[r2SCAN meta-GGA] Ti2Pt3 in Cmcm, ε = +2.4% along [001], all other strain components zero: mean NN distance = 2.642 Å, d_min(Pt–first shell) = 2.620 Å, longest Pt bond length in the first coordination shell = 3.154 Å
[r2SCAN+rVV10] NbTi2SSe5 in P3m1: V/N = 21.6 Å^3/atom